DFT results

Within DFT-r2SCAN, orthorhombic CrFe14Ir [Cmmm] is found to have a ΔHf of -0.03 eV atom⁻¹.
Within DFT-r2SCAN, monoclinic AgCrS4Zr [Cm] is found to have a ΔHf of -1.16 eV atom⁻¹.
cubic Cs2F6TlY [Fm-3m] was studied in DFT-r2SCAN, where its ΔHf equals -3.34 eV atom⁻¹.
Within r²SCAN+rVV10, triclinic C8H6F3IO6S [P-1] is found to have a ΔHf of -0.69 eV atom⁻¹.
RbMn4O8 [C2/m] was studied in r²SCAN+U, where its ΔHf equals -1.95 eV atom⁻¹.
monoclinic AuCa3Ga3 [C2/m] was studied in DFT-r2SCAN, where its ΔHf equals -0.62 eV atom⁻¹.
Within r²SCAN+rVV10, triclinic C12H14HgN6S2 [P-1] is found to have a ΔHf of -0.05 eV atom⁻¹.
Within DFT-r2SCAN, EuRuRhGe2 [I-4m2] is found to have a ΔHf of -0.78 eV atom⁻¹.
Within DFT-r2SCAN, hexagonal Mg2NiSn [P63/mmc] is found to have a ΔHf of -0.22 eV atom⁻¹.
monoclinic Br5CaCdTl [C2/c] was studied in r²SCAN+rVV10, where its ΔHf equals -1.45 eV atom⁻¹.
Within r²SCAN+rVV10, hexagonal Mo3Te3Tl [P63/m] is found to have a ΔHf of -0.34 eV atom⁻¹.
Within r²SCAN+U, Gd2MnCrO6 [P21/c] is found to have a ΔHf of -3.05 eV atom⁻¹.
Within DFT-r2SCAN, monoclinic AgBi3O6 [P21/c] is found to have a ΔHf of -0.98 eV atom⁻¹.
orthorhombic C5H9NO2 [P212121] was studied in r²SCAN+rVV10, where its ΔHf equals -0.36 eV atom⁻¹.
Within DFT-r2SCAN, hexagonal AlBiC2Zr4 [P-6m2] is found to have a ΔHf of -0.74 eV atom⁻¹.
monoclinic AcB3Ca4O10 [Cm] was studied in DFT-r2SCAN, where its ΔHf equals -3.20 eV atom⁻¹.